Computed values

crystal  system  method  remark  molecular adsorption energy (negative if bound) [eV]
SiOCH, modeled as methylated amorphous SiO$_2$ with 2.8 Si-CH$_3$ and 1.4 OH per nm²  benzotriazole adsorbed, 1.45 nm² of surface per supercell  rev-vdW-DF2//r2SCAN+rVV10  not checked against measurements; one patch of a glass that a learned potential made; the slab may have a lower form  -0.90